Simulation summary

crystal	system	functional	remark	result
transition state for diffusion of O into the N-terminated ε-TaN(10-11) surface	1.2 O/nm², most stable subsurface site at depth ≤ 2.15 Å ↔ most stable site at depth 2.15–4.3 Å	rev-vdW-DF2	the saddle leads to a state with a displaced host atom	frozen-host vibration frequency of the oxygen atom for the softer of its two modes transverse to the path 450 cm⁻¹; higher of the two O vibrational frequencies perpendicular to the path (host atoms fixed) 682 cm⁻¹
adsorbed O on the stepped (211) face of Ir	adsorbate density 5.5 O nm⁻² (4/cell), lowest-energy position of the weakest-bound atom, remaining adsorbates on the surface	rev-vdW-DF2	-	ν_min(O) (lowest of 3 modes, fixed host) 139 cm⁻¹; vibrational wavenumber of O in the frozen host (intermediate mode of three) 482 cm⁻¹; highest of the three vibrational frequencies of O (host atoms fixed) 601 cm⁻¹